Simulation summary

trigonal IrMg₆Pd₂ (P-3m1, #164) by GGA-PBEsol => elastic constant C33 132.8 GPa, elastic constant C44 19.87 GPa, Poisson's ratio (Hill average) 0.340, longitudinal speed of sound in a polycrystal 4.317 km/s, transverse speed of sound in a polycrystal 2.127 km/s, elastic Debye temperature 276.7 K
cubic CaTl₃(311) surface (Pm-3m, #221), 5.7 Å slab by HSE (remark: doubtful: it includes the strain energy of another functional's geometry) => surface energy 0.4 J/m²
tetragonal Al₃CuPt₂ (P-4m2, #115), Ga on the Al site (Ga_Al) (next to 4 Pt), site fraction 1/12 by LDA (remark: doubtful: it includes the strain energy of another functional's geometry) => substitution energy 0.5 eV
hexagonal C₂Mo₃N₂Ta(11-20) surface (P-6m2, #187), 7.2 Å slab by HSE (remark: doubtful: it includes the strain energy of another functional's geometry) => surface energy 3.2 J/m²
cubic Mo₅Nb₃ (Im-3m, #229) by v2-sregTM => density of states within about 0.4 eV of the Fermi level 0.575 states/eV per atom
tetragonal CsNaSb (I4/mmm, #139), Bi on the Sb site (Bi_Sb), site fraction 1/10 by SOGGA (remark: doubtful: it includes the strain energy of another functional's geometry) => substitution energy 0.1 eV
tetragonal CuIn₃Pd₁₂ (P4/mmm, #123), Sn on the In site (Sn_In) (site 1 of 2), site fraction 1/6 by LDA (remark: doubtful: it includes the strain energy of another functional's geometry) => substitution energy -0.3 eV
tetragonal ClF₅KRe (I4mm, #107) by r²SCAN (remark: doubtful) => mean electron effective mass 8.27 electron masses
trigonal AgBi₂Pt (P-3m1, #164) by r2SCAN-L => density of states within about 0.2 eV of the Fermi level 0.358 states/eV per atom, mean Fermi velocity 7.527 10⁵ m/s
tetragonal AuBa₂Ga₄Pt₃ (P-4m2, #115), Ir on the Pt site (Ir_Pt) (4-fold site), site fraction 1/12 by N12 => density of states within about 0.4 eV of the Fermi level 0.551 states/eV per atom
orthorhombic CaRhZn₂ (Cmcm, #63) by HSE => formation energy -0.5 eV per atom
monoclinic CoCu₃Sn₆(001) surface (P2₁/c, #14), 18.2 Å slab by r2SCAN+rVV10 (remark: doubtful: it includes the strain energy of another functional's geometry) => surface energy 1.0 J/m²